Task: estimate the DD-PBE0 on HSE06 geometries result for Hf on Ge's site next to Si on Ge's site in alpha-quartz GeO2 in P3121 (charge +1, spin 1/2, about C1 symmetry, nucleus: O with 1 Ge at 1.74 Å and 1 Hf at 1.91 Å, 3.1 Å from the atom with the most spin) (remark: HSE06, which gave the structure, may spread the hole too far).
Answer: isotropic ¹⁷O hyperfine constant A_iso -5.17 MHz, anisotropic ¹⁷O hyperfine coupling constant b (A∥ = a + 2b) -6.27 MHz, ¹⁷O nuclear quadrupole coupling e²Qq/h -4.59 MHz and N↑ − N↓ in the atom's Voronoi cell 0.036 electrons

Q: What does r2SCAN on HSE06 geometries give for the complex formed by scandium on the hafnium site and tantalum on the hafnium site in monoclinic HfO2 in P2_1/c (charge +1, spin 1/2, about C1 symmetry, nucleus: O with 2 Hf at 2.14 to 2.24 Å and 1 Sc at 2.19 Å, with the most spin) (remark: in a test radical the isotropic part was over 25% off the all-electron value)?
A: The isotropic ¹⁷O hyperfine constant A_iso is -80.0 MHz and the anisotropic ¹⁷O hyperfine coupling constant b (A∥ = a + 2b) is -102 MHz.

Q: What does r2SCAN on HSE06 geometries give for Cd on Al's site in alpha-Al2O3 in R-3c (charge 0, spin 1/2, about C1 symmetry, nucleus: O with 3 Al at 1.83 to 1.95 Å and 1 Cd at 2.23 Å, 2.67 Å from the atom with the most spin) (remark: in a test radical the isotropic part was over 25% off the all-electron value)?
A: The isotropic ¹⁷O hyperfine constant A_iso is -8.82 MHz and the anisotropic ¹⁷O hyperfine coupling constant b (A∥ = a + 2b) is -11.3 MHz.

Task: estimate the HSE06 result for the complex formed by oxygen on the nitrogen site and oxygen on the nitrogen site in hexagonal BN (at the measured lattice, charge +1, spin 1/2, about Cs symmetry, nucleus: O with 3 B at 1.45 to 1.56 Å, part of the defect, 1.56 Å from the atom with the most spin, mean of 2 alike).
Answer: isotropic ¹⁷O hyperfine constant A_iso -66.7 MHz, anisotropic ¹⁷O hyperfine coupling constant b (A∥ = a + 2b) -6.68 MHz, ¹⁷O nuclear quadrupole coupling e²Qq/h 5.71 MHz, asymmetry parameter of the electric-field-gradient (EFG) tensor 0.19, N↑ − N↓ in the atom's Voronoi cell 0.053 electrons and integrated s spin density inside the atomic PAW sphere 0.007 electrons

Task: estimate the r2SCAN on HSE06 geometries result for the complex formed by lithium on the magnesium site and the oxygen vacancy in rocksalt MgO (charge 0, spin 1/2, about C4v symmetry, nucleus: O with 6 Mg at 2.09 to 2.11 Å, 6.33 Å from the atom with the most spin, mean of 4 alike) (remark: in a test radical the isotropic part was over 25% off the all-electron value).
Answer: isotropic ¹⁷O hyperfine constant A_iso -1.32 MHz and anisotropic ¹⁷O hyperfine coupling constant b (A∥ = a + 2b) -0.14 MHz

Q: What does PBEsol on HSE06 geometries give for the complex formed by magnesium on the titanium site and interstitial hydrogen in tetragonal SrTiO3 in I4/mcm (charge 0, spin 1/2, about C1 symmetry, nucleus: O with 1 Ti at 2.02 Å, 1 Mg at 2.05 Å and 3 Sr at 2.77 to 2.81 Å, with the most spin) (remark: this charge is never the stable one; some of the distortion may be the host's own)?
A: The isotropic ¹⁷O hyperfine constant A_iso is -15.9 MHz, the anisotropic ¹⁷O hyperfine coupling constant b (A∥ = a + 2b) is -65.0 MHz, the ¹⁷O nuclear quadrupole coupling e²Qq/h is -7.30 MHz and the N↑ − N↓ in the atom's Voronoi cell is 0.448 electrons.

Q: What does HSE06 give for Al on Hf's site next to La on Hf's site in HfZrO4 in Pc (polar orthorhombic phase, Hf and Zr in alternate (001) planes, charge -1, spin 1/2, about C1 symmetry, nucleus: O with 2 Hf at 2.05 to 2.13 Å and 1 Zr at 2.17 Å, 4.86 Å from the atom with the most spin) (remark: this charge is never the stable one)?
A: The isotropic ¹⁷O hyperfine constant A_iso is -3.57 MHz, the anisotropic ¹⁷O hyperfine coupling constant b (A∥ = a + 2b) is -3.22 MHz, the ¹⁷O nuclear quadrupole coupling e²Qq/h is 1.34 MHz, the asymmetry parameter of the electric-field-gradient (EFG) tensor is 0.52, the N↑ − N↓ in the atom's Voronoi cell is 0.018 electrons and the integrated s spin density inside the atomic PAW sphere is 0.001 electrons.

Q: What does PBEsol on HSE06 geometries give for La on Zr's site in ZrSiO4 in I41/amd (charge +1, spin 1, about C1 symmetry, nucleus: O with 1 Si at 1.66 Å and 2 Zr at 2.20 to 2.30 Å, 2.26 Å from the atom with the most spin) (remark: the defect's images may have set the spin's place)?
A: The isotropic ¹⁷O hyperfine constant A_iso is -16.6 MHz, the anisotropic ¹⁷O hyperfine coupling constant b (A∥ = a + 2b) is -24.2 MHz and the N↑ − N↓ in the atom's Voronoi cell is 0.305 electrons.

Task: estimate the r2SCAN on HSE06 geometries result for Rh on Zn's site in wurtzite ZnO in P63mc (charge +1, spin 1, about C3v symmetry, nucleus: O with 3 Zn at 1.97 to 2.01 Å and 1 Rh at 2.04 Å, 2.04 Å from the atom with the most spin, mean of 3 alike) (remark: in a test radical the isotropic part was over 25% off the all-electron value).
Answer: isotropic ¹⁷O hyperfine constant A_iso -33.3 MHz and anisotropic ¹⁷O hyperfine coupling constant b (A∥ = a + 2b) -7.18 MHz

Task: estimate the r2SCAN on HSE06 geometries result for the complex formed by scandium on the zirconium site and titanium on the zirconium site in baddeleyite (ZrO2) (charge 0, spin 1/2, about C1 symmetry, nucleus: O with 2 Zr at 2.18 to 2.26 Å and 1 Sc at 2.19 Å, with the most spin) (remark: a lower, rearranged state exists; in a test radical the isotropic part was over 25% off the all-electron value).
Answer: isotropic ¹⁷O hyperfine constant A_iso -82.9 MHz and anisotropic ¹⁷O hyperfine coupling constant b (A∥ = a + 2b) -106 MHz

Q: What does DD-PBE0 on HSE06 geometries give for manganese on the tin site in cassiterite (SnO2) (charge -1, spin 2, about C2h symmetry, nucleus: O with 2 Sn at 2.04 Å and 1 Mn at 2.05 Å, 2.05 Å from the atom with the most spin, mean of 2 alike)?
A: The isotropic ¹⁷O hyperfine constant A_iso is -7.17 MHz, the anisotropic ¹⁷O hyperfine coupling constant b (A∥ = a + 2b) is 0.42 MHz, the ¹⁷O nuclear quadrupole coupling e²Qq/h is 6.51 MHz and the N↑ − N↓ in the atom's Voronoi cell is 0.021 electrons.

Q: What does PBEsol on HSE06 geometries give for the complex formed by hafnium on the lanthanum site and the oxygen vacancy in A-La2O3 (charge -2, spin 3/2, on the O site with 4 La at a mean 2.39 Å, about C3v symmetry, nucleus: O with 1 Hf at 2.02 Å and 3 La at 2.43 to 2.67 Å, 2.67 Å from the atom with the most spin, mean of 3 alike) (remark: the ground state is unsure)?
A: The isotropic ¹⁷O hyperfine constant A_iso is -0.34 MHz, the anisotropic ¹⁷O hyperfine coupling constant b (A∥ = a + 2b) is -1.00 MHz, the ¹⁷O nuclear quadrupole coupling e²Qq/h is -1.52 MHz and the N↑ − N↓ in the atom's Voronoi cell is 0.097 electrons.

Task: estimate the PBEsol on HSE06 geometries result for Mg on Si's site next to Sn on Si's site in α-quartz SiO2 in P3221 (charge -1, spin 1/2, about C1 symmetry, nucleus: O with 1 Sn at 1.93 Å and 1 Mg at 2.01 Å, with the most spin) (remark: HSE06, which gave the structure, may spread the hole too far).
Answer: isotropic ¹⁷O hyperfine constant A_iso -33.6 MHz, anisotropic ¹⁷O hyperfine coupling constant b (A∥ = a + 2b) -80.0 MHz, ¹⁷O nuclear quadrupole coupling e²Qq/h 8.88 MHz and N↑ − N↓ in the atom's Voronoi cell 0.543 electrons

Task: estimate the PBEsol on HSE06 geometries result for the complex formed by aluminum on the gallium site and calcium on the gallium site in β-Ga2O3 (charge +1, spin 1, on the Ga site with 6 O at a mean 2.00 Å and the Ga site with 6 O at a mean 2.00 Å, about C1 symmetry, nucleus: O with 2 Ga at 1.87 to 1.88 Å and 1 Al at 1.90 Å, 5.41 Å from the atom with the most spin).
Answer: isotropic ¹⁷O hyperfine constant A_iso -5.87 MHz, anisotropic ¹⁷O hyperfine coupling constant b (A∥ = a + 2b) -9.84 MHz, ¹⁷O nuclear quadrupole coupling e²Qq/h 4.61 MHz and N↑ − N↓ in the atom's Voronoi cell 0.125 electrons

Q: What does PBEsol on HSE06 geometries give for Si on Hf's site next to Si on Hf's site in HfSiO4 in I41/amd (charge +3, spin 3/2, about C1 symmetry, nucleus: O with 1 Si at 1.64 Å and 2 Hf at 2.15 to 2.22 Å, 4.43 Å from the atom with the most spin)?
A: The isotropic ¹⁷O hyperfine constant A_iso is -2.56 MHz, the anisotropic ¹⁷O hyperfine coupling constant b (A∥ = a + 2b) is -4.39 MHz, the ¹⁷O nuclear quadrupole coupling e²Qq/h is -2.19 MHz and the N↑ − N↓ in the atom's Voronoi cell is 0.081 electrons.

Task: estimate the DD-PBE0 on HSE06 geometries result for iridium on the titanium site in rutile (TiO2) (charge +2, spin 3/2, about D2h symmetry, nucleus: O with 3 Ti at 1.95 to 1.97 Å, 3.54 Å from the atom with the most spin, mean of 4 alike).
Answer: isotropic ¹⁷O hyperfine constant A_iso -0.78 MHz, anisotropic ¹⁷O hyperfine coupling constant b (A∥ = a + 2b) 0.40 MHz, ¹⁷O nuclear quadrupole coupling e²Qq/h 1.55 MHz and N↑ − N↓ in the atom's Voronoi cell 0.012 electrons

Q: What does DD-PBE0 on HSE06 geometries give for O on P's site next to Zn on Ga's site in zinc-blende GaP in F-43m (charge -1, spin 1/2, about Cs symmetry, nucleus: O with 2 Ga at 1.94 Å and 1 Zn at 2.12 Å, part of the defect, 2.75 Å from the atom with the most spin) (remark: this charge is never the stable one)?
A: The isotropic ¹⁷O hyperfine constant A_iso is -179 MHz, the anisotropic ¹⁷O hyperfine coupling constant b (A∥ = a + 2b) is -8.10 MHz, the ¹⁷O nuclear quadrupole coupling e²Qq/h is 5.11 MHz and the N↑ − N↓ in the atom's Voronoi cell is 0.101 electrons.

Task: estimate the r2SCAN on HSE06 geometries result for Ga on In's site next to Mo on In's site in bixbyite In2O3 in Ia-3 (charge +2, spin 1/2, on the In site with 6 O at a mean 2.19 Å and the In site with 6 O at a mean 2.19 Å, about C1 symmetry, nucleus: O with 1 Mo at 1.95 Å and 3 In at 2.29 to 2.32 Å, 1.95 Å from the atom with the most spin) (remark: in a test radical the isotropic part was over 25% off the all-electron value).
Answer: isotropic ¹⁷O hyperfine constant A_iso -8.25 MHz and anisotropic ¹⁷O hyperfine coupling constant b (A∥ = a + 2b) -7.37 MHz